At the rev-vdW-DF2 level, subsurface interstitial Si under the stepped Mo(321) surface (1.8 Si atoms/nm², most stable site 2.15 to 4.3 Å deep) (remark: metastable, as a structure with a displaced host atom lies over 1 eV lower) shows a height of Si above the clean surface's top atoms of -5.04 Å, a distance from Si to the nearest Mo of 2.20 Å and a Bader charge of Si of -0.02 e.
At the r2SCAN with half a core hole level, an O atom (neighbours Ga at 1.83 Å (which has 4 O), In at 2.19 Å (5 O), In at 2.21 Å (6 O), In at 2.58 Å (6 O)) in In-Ga-Zn oxide (amorphous, 2:1:1 metal atomic ratio) (defect-free, melt-quenched sample 5, broadened by 1 eV, energy scale aligned to the experimental peak of ZnO) (remark: not checked against measurements; a learned potential made the glass) shows a peak cross-section of the O K-edge absorption (1st of 3 peaks) of 0.93 Mb, a peak cross-section of the O K-edge absorption (2nd of 3 peaks) of 1.28 Mb and a peak cross-section of the O K-edge absorption (3rd of 3 peaks) of 0.56 Mb.
According to HSE06 on r2SCAN geometries, an O atom (bonded to 4 Zn; 3.18 Å from the defect) at an O vacancy with one H 2.7 Å away (charge -1; as H on metal; the missing O was bonded to 4 Zn; the metals nearest to the vacant site are Zn at 1.6 Å, Zn at 1.7 Å, Zn at 1.7 Å, Zn at 2.8 Å and Zn at 3.1 Å) in amorphous In-Zn oxide (In:Zn = 1:5) (remark: such values missed their lab check; a learned potential made the glass; metals trap two of the electrons, and in HSE06 such forms are almost never as stable as charge +1) has a quadrupole coupling C_Q of ¹⁷O of 3.48 MHz.
According to RPBE, Al at the Rh(111)/TiN(001) coincidence interface (area per solute 1.00 nm², supercell with 16:11 surface cells, rotation angle 4.3°, in-plane strains in TiN of 2.4% and -0.8%) (remark: the same calculation in r2SCAN missed its lab check; an idealized interface, with no sites tried inside the TiN) has a Rice-Wang change in the work of separation per solute atom (negative if embrittling) (solute on the TiN fracture surface) of 3.06 eV.
According to r2SCAN + Kubo-Greenwood on PBEsol geometries, randomly placed I atoms on Ta sites in Ta (space group Im-3m) (3.0 per 100 lattice sites, atoms at rest, averaged over directions) has a residual resistivity of 22.0 μΩ cm and a residual resistivity per defect concentration of 7.3 μΩ cm per % of sites.
According to PW6B95-D3(BJ)//ωB97X-D3(BJ), an intermediate in the gas-phase oxidative addition of SiHCl3 to Pt(CH3)2 to give PtH(SiCl3)(CH3)2 (singlet state, after bond formation but before bond cleavage) (remark: not checked against measurements) has an enthalpy at 298 K relative to the separated reactants of -98.3 kJ/mol.
At the transition-state theory on RPBE//r2SCAN+rVV10 level, the reaction O-SiH2(NMe2)* + NH3 → O-SiH2(NH2)* + HNMe2 (co-reactant's ligand exchange; following O-H* + SiH2(NMe2)2 → O-SiH2(NMe2)* + HNMe2; the grafted Si is bonded to one O of the surface) on α-cristobalite SiO2(101) with 4.9 single silanols per nm² (1.63 nm² cell) (remark: r2SCAN+rVV10 missed its lab check on barriers; a higher saddle may lie on the way) shows a log10 of the rate constant of crossing the barrier in s⁻¹ (from the adsorbed state, 300 °C) of 1.5 and a log10 of the rate constant of crossing the barrier in s⁻¹ (from the adsorbed state, 400 °C) of 2.8.
According to HSE06 on r2SCAN geometries, a Ga atom (bonded to 4 O; 3.40 Å from the defect) at an O vacancy with one H 2.4 Å away (charge -1; as H on metal; the missing O was bonded to 1 Ga and 2 Zn; the metals nearest to the vacant site are Ga at 1.4 Å, Zn at 1.6 Å, Zn at 1.7 Å, Ga at 3.3 Å and Ga at 3.4 Å) in amorphous Ga-Zn oxide (Ga:Zn = 1:1) (remark: such values missed their lab check; a learned potential made the glass; metals trap two of the electrons) has a quadrupole coupling C_Q of ⁷¹Ga of 15.5 MHz.
According to PBEsol on r2SCAN geometries, V on Al's site in OsAl (space group Pm-3m) (remark: not checked against measurements) has a solution energy (against bulk V and bulk Al) of -0.35 eV.
According to DFT-LDA, Sr-doped, O-deficient tetragonal Hf0.5Zr0.5O2 (P42/nmc) with Sr on 3.12% of cation sites and compensating vacancies on 1.56% of O sites (Zr16Hf15SrO63 SQS supercell, one configuration, matched to the polar phase's (001) plane at -3% biaxial strain, own lowest-energy orientation) (remark: not checked against measurements) has a computed band gap (counting any defect levels) of 3.92 eV.
According to PBE0-D3(BJ)//ωB97X-D3(BJ), the gas-phase reaction PtCl2(CO)2 + HBr → PtBrCl(CO)2 + HCl (remark: the same calculation in ωB97M-V missed its lab check on activation energies) has an activation enthalpy at 298 K (from separated reactants, singlet path) of 44.3 kJ/mol.
According to RPBE, an isolated Al adatom at an Bi-alloyed A-type step edge on Al(111) (Bi in alternate edge sites) (remark: the same calculation in r2SCAN+rVV10 missed its lab check on metal adatoms; the adatom is metastable, as it's lower once it enters or rearranges the surface; the added element's arrangement is assumed) has an adsorption energy at the step's foot, from the free atom (negative if bound) of -2.850 eV.